First-principles data

- hafnon (HfSiO4), complex formed by a Si antisite on the Hf site and a Si antisite on the Hf site, charge +3, spin 3/2, about C1 symmetry, nucleus: O with 1 Si at 1.70 Å and 1 Hf at 2.36 Å, with the most spin: DD-PBE0 on HSE06 geometries ¹⁷O A_iso -14.6 MHz, ¹⁷O dipolar hyperfine coupling T (A∥ = a_iso + 2T) -43.8 MHz, e²qQ/h for ¹⁷O -15.0 MHz, spin density integrated over the atom's Voronoi cell 0.902 electrons
- alpha-Al2O3, complex formed by Al-site Ga and Al-site Zn, charge +1, spin 1, about C1 symmetry, nucleus: O with 3 Al at 1.87 to 1.96 Å and 1 Zn at 1.92 Å, 2.76 Å from the atom with the most spin: HSE06 hybrid DFT (remark: HSE06, which gave the structure, may spread the hole too far) ¹⁷O A_iso -11.3 MHz, ¹⁷O dipolar hyperfine coupling T (A∥ = a_iso + 2T) -14.1 MHz, e²qQ/h for ¹⁷O -4.54 MHz, asymmetry parameter of the electric-field-gradient (EFG) tensor 0.73, spin density integrated over the atom's Voronoi cell 0.166 electrons, s-orbital spin population in the atom's PAW sphere 0.004 electrons
- baddeleyite-type HfO2, complex formed by Hf-site Zr and interstitial O, charge +1, spin 1/2, about C1 symmetry, nucleus: O with 2 Hf at 2.06 to 2.13 Å, 1 Zr at 2.10 Å and 1 O at 2.20 Å, 2.2 Å from the atom with the most spin: r2SCAN on HSE06 geometries (remark: this charge is never the stable one; in a test radical the isotropic part was over 25% off the all-electron value) ¹⁷O A_iso -40.3 MHz, ¹⁷O dipolar hyperfine coupling T (A∥ = a_iso + 2T) -34.1 MHz
- rutile TiO2 [P42/mnm], Pd on Ti's site, charge +2, spin 1, about Cs symmetry, nucleus: O with 3 Ti at 1.93 to 2.10 Å, 2.69 Å from the atom with the most spin: r2SCAN on HSE06 geometries (remark: a lower, rearranged state exists; in a test radical the isotropic part was over 25% off the all-electron value) ¹⁷O A_iso -8.28 MHz, ¹⁷O dipolar hyperfine coupling T (A∥ = a_iso + 2T) 3.82 MHz
- MgO [Fm-3m], Li on Mg's site next to a vacancy of Mg, charge 0, spin 1/2, about C2v symmetry, nucleus: O with 1 O at 1.33 Å, 1 Li at 2.07 Å and 2 Mg at 2.32 Å, with the most spin, mean of 2 alike: r2SCAN on HSE06 geometries (remark: in a test radical the isotropic part was over 25% off the all-electron value) ¹⁷O A_iso -66.7 MHz, ¹⁷O dipolar hyperfine coupling T (A∥ = a_iso + 2T) -79.3 MHz
- ordered Hf0.5Zr0.5O2 [Pc], complex formed by Zr-site La and O-site N, polar orthorhombic phase, Hf and Zr in alternate (001) planes, charge +1, spin 1/2, on the O site with 2 Hf and 2 Zr at a mean 2.19 Å, about C1 symmetry, nucleus: O with 2 Zr at 2.12 to 2.27 Å and 2 Hf at 2.13 to 2.36 Å, 2.67 Å from the atom with the most spin: HSE06 hybrid DFT ¹⁷O A_iso -2.74 MHz, ¹⁷O dipolar hyperfine coupling T (A∥ = a_iso + 2T) -2.58 MHz, e²qQ/h for ¹⁷O -1.17 MHz, asymmetry parameter of the electric-field-gradient (EFG) tensor 0.79, spin density integrated over the atom's Voronoi cell 0.014 electrons, integrated p spin density inside the atomic PAW sphere 0.011 electrons
- InGaZnO4 [P2/m], Sn on Ga's site next to Zn on Ga's site, Ga and Zn ordered in rows, charge +1, spin 1/2, about C1 symmetry, nucleus: O with 1 Zn at 1.97 Å and 3 In at 2.17 to 2.19 Å, 2.87 Å from the atom with the most spin: r2SCAN on HSE06 geometries (remark: in a test radical the isotropic part was over 25% off the all-electron value) ¹⁷O A_iso -10.1 MHz, ¹⁷O dipolar hyperfine coupling T (A∥ = a_iso + 2T) -11.5 MHz
- rutile GeO2 [P42/mnm], N on O's site next to N on O's site, charge +1, spin 1/2, about C1 symmetry, nucleus: O with 3 Ge at 1.85 to 1.93 Å, 2.43 Å from the atom with the most spin: PBEsol on HSE06 geometries (remark: this charge is never the stable one) ¹⁷O A_iso -9.34 MHz, ¹⁷O dipolar hyperfine coupling T (A∥ = a_iso + 2T) -6.10 MHz, e²qQ/h for ¹⁷O 7.15 MHz, spin density integrated over the atom's Voronoi cell 0.035 electrons
- β-Ga2O3, complex formed by Ga-site In and Ga-site Mg, charge 0, spin 1/2, on the Ga site with 6 O at a mean 2.00 Å and the Ga site with 6 O at a mean 2.00 Å, about C1 symmetry, nucleus: O with 3 Ga at 1.85 to 1.93 Å, 2.75 Å from the atom with the most spin: r2SCAN on HSE06 geometries (remark: in a test radical the isotropic part was over 25% off the all-electron value) ¹⁷O A_iso -6.72 MHz, ¹⁷O dipolar hyperfine coupling T (A∥ = a_iso + 2T) -8.20 MHz
- cubic Y2O3 [Ia-3], Y-site Ni, charge -2, spin 1/2, on the Y site with 6 O at a mean 2.28 Å, about C1 symmetry, nucleus: O with 1 Ni at 2.01 Å and 3 Y at 2.22 to 2.31 Å, 2.01 Å from the atom with the most spin: r2SCAN on HSE06 geometries (remark: in a test radical the isotropic part was over 25% off the all-electron value) ¹⁷O A_iso -8.67 MHz, ¹⁷O dipolar hyperfine coupling T (A∥ = a_iso + 2T) -3.55 MHz
- α-quartz SiO2 [P3_221], complex formed by O-site S and a Na interstitial defect, charge 0, spin 1/2, about C1 symmetry, nucleus: O with 2 Si at 1.59 to 1.73 Å and 1 Na at 2.48 Å, 1.73 Å from the atom with the most spin: HSE06 hybrid DFT ¹⁷O A_iso -114 MHz, ¹⁷O dipolar hyperfine coupling T (A∥ = a_iso + 2T) -17.9 MHz, e²qQ/h for ¹⁷O -4.64 MHz, asymmetry parameter of the electric-field-gradient (EFG) tensor 0.35, spin density integrated over the atom's Voronoi cell 0.123 electrons, s-orbital spin population in the atom's PAW sphere 0.013 electrons
- tetragonal SrTiO3, Ti-site Co, charge 0, spin 1/2, about C1 symmetry, nucleus: O with 1 Ti at 1.93 Å, 1 Co at 1.94 Å and 4 Sr at 2.66 to 2.78 Å, 1.94 Å from the atom with the most spin: PBEsol on HSE06 geometries (remark: some of the distortion may be the host's own) ¹⁷O A_iso -2.00 MHz, ¹⁷O dipolar hyperfine coupling T (A∥ = a_iso + 2T) -4.97 MHz, e²qQ/h for ¹⁷O -4.50 MHz, spin density integrated over the atom's Voronoi cell 0.023 electrons